Simulation summary

r2SCAN predicts that a dilute Mn solute in L12 NiPt3 (remark: it replaces Ni) has a ΔH_soln (at solute saturation) of -0.03 eV, a volume change ΔV of 2.7 Å³ per solute atom and a solute magnetic moment of 4.0 Bohr magnetons.
HSE06 gives the fluorine-nitrogen pair (F_i–N_C) in 4H-SiC (remark: shallow levels aren't counted) a highest stable charge state q_max of 2 e and a lowest stable net charge of 0 e.
r2SCAN with HSE06 band edges gives a magnesium atom occupying an yttrium lattice site (MgY) in YScO2Se (#11) (remark: further charges may be stable) a ZPL position for electron capture by a center of charge 0 of 2.72 eV, a Franck-Condon shift dFC for capture of an electron by a center of charge 0 of 0.65 eV, an average vibrational quantum for electron capture by a centre of charge 0 of 28 meV, a Huang–Rhys factor S (lower bound, electron capture, q = 0) of 23.2, a classical barrier height Eb for radiationless electron capture at defect charge 0 of 1.63 eV and a PL peak position for radiative electron capture by the 0 charge state of 2.07 eV.
HSE06 predicts that a zinc-blende BeS(211) slab (top layer a half layer of BeS, then BeS, from the bulk band edges) has an E_vac − E_VBM of 6.75 eV.
r2SCAN+rVV10 with HSE06 band edges predicts that a chlorine atom occupying an oxygen lattice site (ClO) in smirnite (Bi2O2(TeO3)) (Wyckoff position 4c at (0.21, 0.25, 0.35), growth conditions giving the defect its lowest formation energy) has an E_f(q = +1, EF = E_VBM) of -1.03 eV and an E_f(q = -1, EF = E_VBM) of 4.46 eV.
r2SCAN with HSE06 band edges gives a chlorine atom occupying an oxygen lattice site (ClO) in CaSc2O4 (#227) (remark: further charges may be stable) an unpaired electron number in the q = +1 state of 0.00 and an unpaired electron number in the q = 0 state of 1.
HSE06 gives the bismuth vacancy (VBi) in Ba2CaBi2 (#36) (site 4a: 0 0.18 0.74) a charge-state transition level (2+/+) referenced to the VBM of 0.49 eV, a charge-state transition level (2+/+) under the CBM of 0.87 eV, a charge-state transition level (+/0) referenced to the VBM of 1.31 eV and a donor ionization energy (+/0) of 0.05 eV.
r2SCAN predicts that an AuInCr4S8(311) slab (#216) (top layer a half layer of S, then Cr, 2 S, S, S and Au, from the bulk band edges) has an E_vac − E_VBM of 6.17 eV.
r2SCAN+rVV10 predicts that the (001) surface of FeTe (Cmme) (ending in Te over 2 Fe) has a γ_surf of 0.18 J/m^2.
HSE06 predicts that the vacancy-aluminum pair (VB–AlB) in h-BN (remark: Al_B–v_B(-3) has rearranged away from the named sites; Al_B–v_B(-3) may not be converged) has a total magnetisation (charge state -3) of 0 Bohr magnetons.
r2SCAN with HSE06 band edges gives an aluminum atom occupying a zirconium lattice site (AlZr) in ZrOS (#198) (remark: further charges may be stable) a ZPL position for electron capture by a center of charge 0 of 2.80 eV, a Franck-Condon shift dFC for capture of an electron by a center of charge 0 of 0.77 eV, an average vibrational quantum for electron capture by a centre of charge 0 of 40 meV, a Huang–Rhys factor S (lower bound, electron capture, q = 0) of 19.4, a classical barrier height Eb for radiationless electron capture at defect charge 0 of 1.35 eV and a PL peak position for radiative electron capture by the 0 charge state of 2.03 eV.
r2SCAN gives a CsLa(SO4)2(100) slab (#14) (top layer Cs, then 2 O, from the bulk band edges) an electron affinity χ of 0.64 eV.
r2SCAN with HSE06 band edges gives a tin atom occupying an indium lattice site (SnIn) in MgZrIrIn (#216) (defect formation energy minimized over growth conditions) a defect formation enthalpy with the Fermi energy at midgap of 0.34 eV.
r2SCAN predicts that the (11-20) surface of Ba2EuTaO6 (R-3) (ending in half a plane of O over O, from the bulk band edges) has an E_vac − E_VBM of 5.42 eV.
r2SCAN+rVV10 gives a neutral O vacancy in C6H8CoO4 (C2/c) (site 8f at 0.1 0.07 0.97, O-rich) an unrelaxed defect formation energy of 5.29 eV and a Δμ_tot of 0.0 Bohr magnetons.
HSE06 gives the (110) surface of MnGeO3 (C2/c) (ending in O over Mn, from the bulk band edges) an electron affinity χ of 3.92 eV.
r2SCAN gives the (001) surface of monoclinic ZrO2 (P21/c) (ending in O over O and Zr, from the bulk band edges) an electron affinity χ of 3.34 eV. Experimentally, ZrO2 (phase not stated) has an electron affinity of 2.07 eV.
r2SCAN gives the (112) surface of TaMnP (Pnma) (ending in MnP2 over Ta) an atom-projected moment m of the Mn atoms closest to the surface of 3.05 Bohr magnetons.
r2SCAN gives Ca and Li on each other's sites in LiCaP3O9 (#2) (charge: 0) a site-exchange energy for two neighboring atoms of 0.84 eV.
r2SCAN+rVV10 with HSE06 band edges predicts that a strontium atom occupying a silver lattice site (SrAg) in AgAl3As2Te2 (#115) has a charge-state transition level (+/0) referenced to the VBM of 1.48 eV and a donor ionization energy (+/0) of 0.06 eV.
HSE06 gives B vacancy in Ba7Zr(BO3)6 (R-3) a charge-state transition level (-/3-) referenced to the VBM of 3.00 eV and a charge-state transition level (-/3-) under the CBM of 2.74 eV.
r2SCAN+rVV10 with HSE06 band edges gives interstitial S in GeSeS (P21/c) a ZPL position for electron capture by a center of charge +1 of 2.24 eV, a Franck-Condon shift dFC for capture of an electron by a center of charge +1 of 0.26 eV, an average vibrational quantum for electron capture by a centre of charge +1 of 32 meV, a Huang–Rhys factor S (lower bound, electron capture, q = +1) of 8.0, a classical barrier height Eb for radiationless electron capture at defect charge +1 of 3.86 eV and a PL peak position for radiative electron capture by the +1 charge state of 1.99 eV.
r2SCAN predicts that a LaIrPtAl2(100) slab (#129) (top layer LaIrPtAl2, then LaIrPtAl2) has a mean in-plane tensile surface stress of 1.2 N/m.
r2SCAN with HSE06 band edges gives a nitrogen self-interstitial (N_i) in Ca4GeN4 (#14) an emission linewidth at 300 K for hole capture by the 0 charge state of 0.55 eV.
r2SCAN gives the (100) surface of BaCaAg (P21/c) (ending in Ca over Ag) a vacuum work function of 2.78 eV.
HSE06 gives the silicon-gallium pair (SiAl–GaAl) in α-Al2O3 (#167) (remark: some electrons of Ga_Al–Si_Al(-3) may be the host's own) a metastable charge-state transition level (2-/3-) referenced to the VBM of 6.92 eV and a metastable charge-state transition level (2-/3-) under the CBM of 1.19 eV.
r2SCAN with HSE06 band edges predicts that Ga on Cu's site in CuGa2AsS2 (I-4m2) has a charge-state transition level (2+/+) referenced to the VBM of 1.10 eV, a charge-state transition level (2+/+) under the CBM of 0.06 eV, a charge-state transition level (+/0) referenced to the VBM of 1.15 eV and a donor ionization energy (+/0) of 0.02 eV.
r2SCAN gives the (010) surface of SrRh2O4 (Pmmn) (ending in half a plane of Sr over 2 O) a mean in-plane tensile surface stress of 0.0 N/m.
r2SCAN with HSE06 band edges gives hydrogen at an interstitial site (H_i) in LiCuO (#139) an unpaired electron number in the q = +1 state of 0.00, an unpaired electron number in the q = 0 state of 1 and an unpaired electron number in the q = -1 state of 0.00.
r2SCAN+rVV10 predicts that V2SeS3 (#12) has a single-layer work function Φ of 5.61 eV, a single-layer total magnetization of 2.04 μB per formula unit, a layer thickness between outermost atomic planes of 3.17 Å, a center-to-center distance between adjacent layers in the bulk of 6.06 Å and a closest atomic contact between neighboring layers of 3.57 Å.
r2SCAN with HSE06 band edges predicts that a silicon self-interstitial (Si_i) in Hf3SiO8 (#121) has an emission linewidth at 300 K for hole capture by the -1 charge state of 0.68 eV.
r2SCAN gives a random alloy of (AgxCu1−x)2ZnSiS4 (x = 0.625) (#7) a formation energy from the elements of -0.63 eV atom⁻¹.